[r²SCAN-D4//PBE0-D3(BJ)] gas-phase reaction MoOF3 + NH3 → MoOF2(NH2) + HF (remark: not checked against measurements; the saddle lies below the separated products; the barrier from the reactants' complex may be much higher): Δ‡H (one step, 298 K, from separated reactants) = 14.7 kJ/mol
[r²SCAN+rVV10] a shorted capacitor of wurtzite AlN (0001) between N-ended TiN(111) electrodes, 8 cation planes thick, rock-salt TiN strained to fit the film, abrupt single-domain model (remark: the same calculation in HSE06 missed its lab check; an electrode reconstructed; sensitive to the k-mesh): electron barrier height for polarization directed away from the interface = 2.73 eV, n-type Schottky barrier with polarisation pointing towards the interface = 3.14 eV, Schottky barrier for holes ΦBp (P away from the contact) = 2.21 eV, hole Schottky barrier height with polarization pointing toward the interface = 1.80 eV
[LAK + Landauer transport] interstitial C solute atom at the Σ27 asymmetric grain boundary of bcc Mo, (1 -4 1)/(-11 -4 5), 35.4°, site ranked 7 of 67 from the most stable by a learned potential, 0.79 solute atoms per nm² (remark: the same calculation in r2SCAN missed its lab check on pure metals' clean boundaries): ΔγGB (specific resistance change from the clean GB) = 0.048 fΩ m², RA = 1.04 fΩ m², mean electron reflectance with the (1 -4 1) grain as the incident side = 55.5 %, mean electron reflectance with the (-11 -4 5) grain as the incident side = 54.7 %, area-normalised Landauer conductance, G/A = 0.5276 ×10¹⁵ S/m²
[r²SCAN on HSE06 geometries] monoclinic Ga2O3, C interstitial, charge +3, spin 1/2, about Cs symmetry, nucleus: Ga with 4 O at 1.79 to 1.96 Å, 2.68 Å from the atom with the most spin (remark: this charge is never the stable one; the isotropic part lacks core polarization; in a test radical the isotropic part was over 25% off the all-electron value): A_iso(⁶⁹Ga) = 184 MHz, axial hyperfine coupling constant b of ⁶⁹Ga (with A∥ = a + 2b) = 7.12 MHz
[r²SCAN-D4//ωB97X-D3(BJ)] the gas-phase dissociation InF3(NHMe2) → InF2(NHMe2) + F (remark: not checked against measurements): bond dissociation energy at 0 K = 4.74 eV
[B3LYP-D4/C-PCM] the second intermediate in the aqueous cleavage of the Si-N bond of Si(NH2)2(OH)-N(SiH3)2 (a cluster model of silicon nitride) by HF with H3O⁺, 3 further explicit waters, etchant at 1 mol/L, its parts already together, associative path; at this point: adduct: d(Si–N) for the bond to the leaving group = 1.736 angstrom, Si–F distance to the incoming group = 1.641 angstrom, angle of the new bond relative to the bond to the leaving group = 115 degrees
[r²SCAN+rVV10] EtCOOH adsorbed on β-Si3N4(0001) with 6.0 NH2 and 6.0 NH per nm², coverage 0.67 per nm², intact (remark: not checked against measurements): E_ads (negative for stable adsorption) = -0.78 eV
[HSE06 on r²SCAN+rVV10 geometries] antipolar Pbca phase of ZrO2 with 6.25% Ce substitution on the cation sublattice, clamped to the polar phase's (111) plane at +2% biaxial strain, in its own lowest orientation, one quasi-random Zr30Ce2O64 cell (remark: not checked against measurements): calculated bandgap (counting any defect levels) = 3.89 eV
[r²SCAN+rVV10] rs-Al0.67Sc0.33N with 8.33 cation% Ga, stress-free, one quasi-random Al28Sc16Ga4N48 cell: volume per cation site = 18.87 Å3
[r²SCAN with HSE06 band edges] zinc indium gallium oxide (ZnInGaO4) (R3m, no. 160), W atom occupying a Zn lattice site (remark: an unsure finite-size correction; such peaks were too low in GaN): PL band maximum ħω_max for radiative capture of a VBM hole in charge state +3 = 1.03 eV
[harmonic transition-state theory on r²SCAN+rVV10//rev-vdW-DF2] CHNH* dissociation to CH* + NH* on Mo5Si3(110)-Si (remark: the same calculation in rev-vdW-DF2 missed its lab check on barriers): 200 °C forward rate constant, log10(k/s⁻¹) = 3.4, 300 °C forward rate constant, log10(k/s⁻¹) = 5.2, 400 °C forward rate constant, log10(k/s⁻¹) = 6.4, log10 of the reverse rate constant in s⁻¹ at 300 °C, per site at unit coverages = -3.9
[hybrid DFT (HSE06)] m-HfO2, Ag interstitial, net spin 0 μB at charge +1 and 1 μB at charge 0 (remark: one charge is never the lowest (negative U); such values missed their lab check): lattice relaxation energy in charge state +1, starting from the relaxed structure of charge state 0 = 1.08 eV, Huang-Rhys parameter for charge state +1, from the relaxed geometry of charge state 0 = 29, effective phonon frequency ħΩ for charge state +1 in the +1/0 configuration coordinate diagram = 31 meV, effective phonon frequency ħΩ for charge state 0 in the +1/0 configuration coordinate diagram = 29 meV
[RPBE//rev-vdW-DF2] CCF2 adsorbate on Ir(111) (remark: the same calculation in rev-vdW-DF2 missed its lab check): formation energy taking CH4(g), HF(g) and H2(g) as reference states = 4.00 eV
[optB88-vdW//rev-vdW-DF2] CH4* dissociation to CH3* + H* at the (10-15) surface of ruthenium (remark: the same calculation in rev-vdW-DF2 missed its lab check): forward barrier Ea,fwd, referenced to the adsorbed reactant = 0.57 eV, transition-state level on the energy profile, with the gas-phase reactant as zero = 0.27 eV
[r²SCAN + T-matrix and Boltzmann transport] MgO (Fm-3m), C on O's site, charge -2, no free-carrier scattering (remark: this method missed its lab check on dopants that give free carriers; the defect's scattering is probably a little low): defect density required to reduce the lattice thermal conductivity by 10% at 300 K = 6.1e+19 cm^-3
[r²SCAN+rVV10] rutile polymorph of TiO2, (101) film at -1% biaxial strain, space group P21/c (remark: not checked against measurements): strain energy relative to the unstrained cell = 7.8 meV per formula unit, average in-plane stress σ_avg (> 0 for tension) = -4.2 GPa